Computed values

Formula & Case & Functional & Remark & Initial-state O 1s binding energy relative to the average for oxygen in the defect-free film [eV] & Initial-state oxygen 1s core-electron binding energy minus that of the same atom without the defect [eV] \\
\hline
amorphous 2:1:1 indium-gallium-zinc oxide & O atom (bonded to 1 In, 1 Ga and 1 Zn; to 1 In, 1 Ga and 2 Zn without the defect; 2.92 Å from the defect) at an O vacancy (charge +2; the missing O was bonded to 1 In, 2 Ga and 1 Zn; nearest metals Ga at 2.1 Å, Ga at 2.3 Å, In at 2.7 Å, Ga at 3.0 Å and Zn at 3.0 Å) & r2SCAN & not checked against measurements; a learned potential made the glass; includes a lasting rearrangement of the glass; without the cell's charged background, about 0.2 eV higher per unit of positive charge; with the core hole its sign may differ & 0.35 & 0.05 \\
amorphous gallium zinc oxide with an atomic Ga:Zn ratio of 5:1 & O atom (bonded to 2 Ga and 1 Zn; 2.85 Å from the defect) at an O vacancy holding two H (charge +2; as one H on metal and a hydroxyl; the missing O was bonded to 3 Ga; nearest metals Ga at 1.6 Å, Ga at 2.6 Å, Ga at 3.0 Å, Ga at 3.3 Å and Ga at 3.3 Å) & r2SCAN & not checked against measurements; a learned potential made the glass; without the cell's charged background, about 0.2 eV higher per unit of positive charge; with the core hole its sign may differ & -0.05 & 0.48 \\
amorphous 1:4:1 indium-gallium-zinc oxide & O atom (bonded to 1 In, 1 Ga and 1 Zn; 3.74 Å from the defect) at an O vacancy holding one H (charge +1; as H on metal; the missing O was bonded to 3 Ga; nearest metals Ga at 1.7 Å, Ga at 1.9 Å, Ga at 2.4 Å, Ga at 3.6 Å and Ga at 3.8 Å) & r2SCAN & not checked against measurements; a learned potential made the glass; without the cell's charged background, about 0.2 eV higher per unit of positive charge; with the core hole its sign may differ & -1.02 & 0.09 \\
amorphous indium gallium oxide with an atomic In:Ga ratio of 3:1 & O atom (bonded to 2 In and 1 Ga; 3.90 Å from the defect) at interstitial H (charge -1; as a hydroxyl; nearest metals In at 2.3 Å, In at 2.4 Å, In at 2.7 Å, In at 2.9 Å and In at 2.9 Å) & r2SCAN & not checked against measurements; a learned potential made the glass; metals trap two of the electrons, and in HSE06 such forms are almost never as stable as charge +1; without the cell's charged background, about 0.2 eV higher per unit of positive charge; with the core hole its sign may differ & -0.15 & -0.23 \\
a-InGaZnO4 cooled at a rate of 270 × 10¹² K/s & O atom (bonded to 2 In and 1 Ga; 3.28 Å from the defect) at an O vacancy with one H 4.0 Å away (charge -1; as H on metal; the missing O was bonded to 2 In and 1 Ga; the metals nearest to the vacant site are Zn at 1.7 Å, In at 2.0 Å, In at 2.5 Å, Zn at 3.0 Å and Ga at 3.5 Å) & r2SCAN & not checked against measurements; a learned potential made the glass; it may ionize in a larger cell; metals trap two of the electrons, and in HSE06 such forms are almost never as stable as charge +1; without the cell's charged background, about 0.2 eV higher per unit of positive charge; with the core hole its sign may differ & 0.13 & 0.06 \\
amorphous indium gallium oxide with an atomic In:Ga ratio of 2:1 & O atom (bonded to 4 In; to 3 In without the defect; 1.92 Å from the defect) at an O vacancy (charge +2; the missing O was bonded to 4 In; nearest metals In at 2.3 Å, In at 2.4 Å, In at 2.5 Å, In at 2.8 Å and In at 3.0 Å) & r2SCAN & not checked against measurements; a learned potential made the glass; without the cell's charged background, about 0.2 eV higher per unit of positive charge; with the core hole its sign may differ & 0.72 & 0.38 \\
amorphous-phase In2O3 & O atom (neighbours In at 2.06 Å (which has 5 O), In at 2.17 Å (6 O), In at 2.20 Å (4 O); 2.69 Å from the defect) at an O vacancy with one H 2.8 Å away (charge -1; as H on metal; the missing O was bonded to 4 In; the metals nearest to the vacant site are In at 1.8 Å, In at 2.1 Å, In at 2.1 Å, In at 2.6 Å and In at 3.7 Å) & r2SCAN & not checked against measurements; a learned potential made the glass; it may ionize in a larger cell; metals trap two of the electrons, and in HSE06 such forms are almost never as stable as charge +1; without the cell's charged background, about 0.2 eV higher per unit of positive charge; with the core hole its sign may differ & -0.35 & -0.35 \\
amorphous Ga-Zn oxide (Ga:Zn = 1:2) & O atom (neighbours Ga at 1.88 Å (which has 4 O), Zn at 1.90 Å (3 O), Zn at 1.94 Å (4 O), Zn at 2.31 Å (5 O); 2.48 Å from the defect) at an O vacancy holding one H (charge +1; as H on metal; the missing O was bonded to 1 Ga and 2 Zn; nearest metals Ga at 1.7 Å, Zn at 2.0 Å, Zn at 2.1 Å, Ga at 3.0 Å and Zn at 3.4 Å) & r2SCAN & not checked against measurements; a learned potential made the glass; without the cell's charged background, about 0.2 eV higher per unit of positive charge; with the core hole its sign may differ & 0.38 & 0.61 \\
amorphous 3:2:1 indium-gallium-zinc oxide & O atom (of a hydroxyl; neighbours Ga at 1.93 Å (which has 4 O), In at 2.33 Å (6 O), In at 2.60 Å (6 O); H at 0.973 Å; 0.97 Å from the defect) at interstitial H (charge +1; as a hydroxyl; nearest metals Ga at 2.4 Å, Zn at 2.7 Å, In at 2.7 Å, Ga at 2.8 Å and In at 3.2 Å) & r2SCAN & not checked against measurements; a learned potential made the glass; without the cell's charged background, about 0.2 eV higher per unit of positive charge; with the core hole its sign may differ & 1.47 & 1.51 \\
amorphous 1:2:1 indium-gallium-zinc oxide & O atom (bonded to 1 In and 2 Ga; 2.86 Å from the defect) at interstitial H (charge -1; as a hydroxyl; nearest metals In at 2.6 Å, In at 2.6 Å, Ga at 2.7 Å, Ga at 2.8 Å and Ga at 3.0 Å) & r2SCAN & not checked against measurements; a learned potential made the glass; metals trap two of the electrons, and in HSE06 such forms are almost never as stable as charge +1; includes a lasting rearrangement of the glass; without the cell's charged background, about 0.2 eV higher per unit of positive charge; with the core hole its sign may differ & 0.16 & 0.56 \\
amorphous gallium zinc oxide with an atomic Ga:Zn ratio of 1:1 & O atom (bonded to 2 Ga and 2 Zn; 2.77 Å from the defect) at an O vacancy with one H 4.0 Å away (charge -1; as H on metal; the missing O was bonded to 2 Ga and 2 Zn; the metals nearest to the vacant site are Ga at 1.3 Å, Zn at 1.8 Å, Zn at 2.1 Å, Zn at 3.2 Å and Zn at 3.4 Å) & r2SCAN & not checked against measurements; a learned potential made the glass; metals trap two of the electrons; without the cell's charged background, about 0.2 eV higher per unit of positive charge; with the core hole its sign may differ & 0.29 & 0.15 \\
amorphous indium gallium oxide with an atomic In:Ga ratio of 1:1 & O atom (neighbours In at 2.05 Å (which has 4 O), In at 2.16 Å (5 O), In at 2.31 Å (6 O), In at 2.35 Å (6 O); 2.18 Å from the defect) at an O vacancy (charge +2; the missing O was bonded to 3 In and 1 Ga; nearest metals In at 2.4 Å, In at 2.4 Å, Ga at 2.5 Å, In at 2.6 Å and Ga at 3.1 Å) & r2SCAN & not checked against measurements; a learned potential made the glass; includes a lasting rearrangement of the glass; without the cell's charged background, about 0.2 eV higher per unit of positive charge; with the core hole its sign may differ & 0.37 & 0.80 \\
amorphous In-Zn oxide (In:Zn = 2:1) & O atom (bonded to 3 In; 3.31 Å from the defect) at interstitial H (charge -1; as a hydroxyl; nearest metals Zn at 2.4 Å, In at 2.5 Å, Zn at 2.6 Å, In at 2.8 Å and In at 3.1 Å) & r2SCAN & not checked against measurements; a learned potential made the glass; metals trap two of the electrons, and in HSE06 such forms are almost never as stable as charge +1; includes a lasting rearrangement of the glass; without the cell's charged background, about 0.2 eV higher per unit of positive charge; with the core hole its sign may differ & -0.15 & 0.00 \\
amorphous indium zinc oxide with an atomic In:Zn ratio of 1:5 & O atom (bonded to 2 In and 2 Zn; 3.89 Å from the defect) at interstitial H (charge +1; as a hydroxyl; nearest metals Zn at 2.3 Å, Zn at 2.4 Å, Zn at 2.5 Å, Zn at 2.6 Å and Zn at 3.1 Å) & r2SCAN & not checked against measurements; a learned potential made the glass; without the cell's charged background, about 0.2 eV higher per unit of positive charge; with the core hole its sign may differ & 0.59 & -0.06 \\
amorphous 4:2:3 indium-gallium-zinc oxide & O atom (bonded to 1 In, 1 Ga and 2 Zn; to 1 In, 1 Ga and 1 Zn without the defect; 2.94 Å from the defect) at an O vacancy with one H 2.2 Å away (charge -1; as H on metal; the missing O was bonded to 2 In and 2 Ga; the metals nearest to the vacant site are In at 1.5 Å, Zn at 1.7 Å, In at 2.3 Å, Ga at 2.8 Å and Ga at 3.7 Å) & r2SCAN & not checked against measurements; a learned potential made the glass; metals trap two of the electrons, and in HSE06 such forms are almost never as stable as charge +1; without the cell's charged background, about 0.2 eV higher per unit of positive charge; with the core hole its sign may differ & 0.05 & 0.33 \\
amorphous gallium zinc oxide with an atomic Ga:Zn ratio of 2:1 & O atom (bonded to 2 Ga and 1 Zn; 3.20 Å from the defect) (the lower in shift of 2 such) at an O vacancy (charge +2; the missing O was bonded to 3 Ga; nearest metals Ga at 1.9 Å, Ga at 1.9 Å, Ga at 2.1 Å, Ga at 3.2 Å and Zn at 3.5 Å) & r2SCAN & not checked against measurements; a learned potential made the glass; includes a lasting rearrangement of the glass; without the cell's charged background, about 0.2 eV higher per unit of positive charge; with the core hole its sign may differ & -0.26 & -0.11 \\
amorphous indium zinc oxide with an atomic In:Zn ratio of 5:1 & O atom (bonded to 3 In and 1 Zn; 2.91 Å from the defect) at an O vacancy holding one H (charge +1; as H on metal; the missing O was bonded to 3 In; nearest metals In at 1.9 Å, In at 2.0 Å, In at 2.1 Å, Zn at 3.5 Å and In at 3.5 Å) & r2SCAN & not checked against measurements; a learned potential made the glass; without the cell's charged background, about 0.2 eV higher per unit of positive charge; with the core hole its sign may differ & 0.08 & -0.17 \\
amorphous 2:3:1 indium-gallium-zinc oxide & O atom (bonded to 2 In, 1 Ga and 1 Zn; 3.04 Å from the defect) at an O vacancy (charge 0; the missing O was bonded to 1 In and 2 Ga; nearest metals Ga at 1.7 Å, Ga at 1.8 Å, In at 2.6 Å, In at 3.2 Å and Zn at 3.5 Å) & r2SCAN & not checked against measurements; a learned potential made the glass; with the core hole its sign may differ & 0.21 & -0.02 \\
amorphous indium gallium oxide with an atomic In:Ga ratio of 1:5 & O atom (neighbours Ga at 1.83 Å (which has 4 O), Ga at 1.92 Å (3 O), In at 2.14 Å (6 O); 3.02 Å from the defect) at an O vacancy holding one H (charge -1; as H on metal; the missing O was bonded to 1 In and 2 Ga; nearest metals Ga at 1.3 Å, Ga at 1.8 Å, In at 2.4 Å, Ga at 3.1 Å and Ga at 3.6 Å) & r2SCAN & not checked against measurements; a learned potential made the glass; the structure isn't a minimum in HSE06; it may ionize in a larger cell; metals trap two of the electrons, and in HSE06 such forms are almost never as stable as charge +1; without the cell's charged background, about 0.2 eV higher per unit of positive charge; with the core hole its sign may differ & -0.85 & -0.50 \\
amorphous In-Ga oxide (In:Ga = 1:2) & O atom (bonded to 4 Ga; 2.73 Å from the defect) at an O vacancy (charge +2; the missing O was bonded to 1 In and 2 Ga; nearest metals Ga at 1.7 Å, Ga at 2.0 Å, In at 2.5 Å, Ga at 3.0 Å and Ga at 3.0 Å) & r2SCAN & not checked against measurements; a learned potential made the glass; without the cell's charged background, about 0.2 eV higher per unit of positive charge; with the core hole its sign may differ & 0.68 & 0.16 \\
amorphous-phase Ga2O3 & O atom (bonded to 3 Ga; 3.59 Å from the defect) at interstitial H (charge +1; as a hydroxyl; nearest metals Ga at 2.3 Å, Ga at 2.6 Å, Ga at 2.7 Å, Ga at 2.7 Å and Ga at 2.9 Å) & r2SCAN & not checked against measurements; a learned potential made the glass; without the cell's charged background, about 0.2 eV higher per unit of positive charge; with the core hole its sign may differ & 0.23 & 0.13 \\
amorphous gallium zinc oxide with an atomic Ga:Zn ratio of 1:5 & O atom (bonded to 4 Zn; 2.66 Å from the defect) at an O vacancy (charge +2; the missing O was bonded to 4 Zn; nearest metals Zn at 2.1 Å, Zn at 2.4 Å, Zn at 2.6 Å, Zn at 3.0 Å and Ga at 3.2 Å) & r2SCAN & not checked against measurements; a learned potential made the glass; includes a lasting rearrangement of the glass; without the cell's charged background, about 0.2 eV higher per unit of positive charge; with the core hole its sign may differ & 0.45 & 0.57 \\
amorphous indium zinc oxide with an atomic In:Zn ratio of 1:1 & O atom (bonded to 2 In and 2 Zn; 3.09 Å from the defect) at an O vacancy holding two H (charge 0; as two H on metals; the missing O was bonded to 2 In and 2 Zn; nearest metals Zn at 2.0 Å, In at 2.1 Å, Zn at 2.5 Å, In at 2.7 Å and In at 3.4 Å) & r2SCAN & not checked against measurements; a learned potential made the glass; the structure isn't a minimum in HSE06; with the core hole its sign may differ & -0.15 & -0.07 \\